Simulation summary

[HSE06] Sn3PbSi [R3m]: calculated electronic band gap = 0.00 eV
[LDA] monoclinic Al3Cd3O2SSb3 [No. 8]: density of electronic states g(E) within roughly 0.4 eV on either side of the Fermi level = 0.147 states/eV per atom
[HSE06] cubic Al2La6O [No. 225], uniaxial ε_[110] = +1.5%, ε⊥ = 0: calculated electronic band gap = 0.00 eV
[PET-MAD-S 1.6 (machine-learned potential)] orthorhombic Al4GeHfO10 [No. 38], 5 GPa (remark: without LO-TO splitting): maximum zone-center phonon frequency (no LO-TO splitting) = 914 1/cm
[PBEsol] Mg2Cd3S3Se2 [R3m], +3% biaxial strain in the (0001) plane, other dimensions held: lowest optical-branch frequency at the BZ center (negative for an imaginary mode) = 29.70 1/cm
[r2SCAN] orthorhombic ordered WSi1.75Ge0.25 [No. 44]: density of electronic states g(E) within roughly 0.4 eV on either side of the Fermi level = 0.112 states/eV per atom, highest phonon frequency at q = 0 for the cell used in the calculation = 442.0 1/cm, energy of mixing ΔE_mix (reference states: WSi2 and WGe2, both in space group I4/mmm) = 10.99 meV atom⁻¹
[PET-MAD-S 1.6 (machine-learned potential)] tetragonal FrO4Rb2Ta [No. 121], under biaxial strain of +1% in the (001) plane: energy relative to the unstrained structure = 0.548 meV atom⁻¹, average of the two in-plane principal stresses (tension taken as positive) = 0.400 GPa
[LDA] tetragonal Na2O2Zn [No. 139]: mean atomic volume = 13.3 Å³ per atom